{"formula": "reaction MoO2(acac)2* → MoO2(CH3C(O)CHC(CH2)O)(acac)* + H* on Mo(111)", "case": "acac: acetylacetonate", "xc": "RPBE//rev-vdW-DF2", "remark": "this method puts whole depositions too far uphill", "reaction energy with each species adsorbed separately [eV]": -0.53}